Computed values

rubidium manganese oxide Rb$_{2}$Mn$_{3}$O$_{4}$ (C2/c, #15) by r²SCAN+U -> mean electron mass 0.42 m_e
potassium lead neptunium oxide KPb$_{2}$NpO$_{6}$ (C2/m, #12) by r²SCAN -> field gradient Vzz (Np) 89.6 ×10²¹ V/m², field gradient's asymmetry (Np) 0.53
CuAg$_{8}$Ga$_{2}$ intermetallic (C2/m, #12) by r²SCAN -> states at the Fermi level 0.27 per eV per atom
Ag2PdRuF8 (P-1) by r²SCAN -> hole mass (at 8° from [1−10]) 4.6 m_e, hole mass (at 9° from the normal to the ab plane) 13 m_e